## Y₆Mg₂₃Co in Fm3̄m
DFT (r2SCAN) results
D(EF): 0.61 per eV per atom

## CaNiAl₅ in P4/mmm
DFT (r2SCAN) results
D(EF): 0.27 per eV per atom

## Sc6Ag5Ga in Cmmm
DFT (r2SCAN) results
D(EF): 0.66 per eV per atom

## ZrPd₆Al in P4/mmm
DFT (r2SCAN) results
D(EF): 0.28 per eV per atom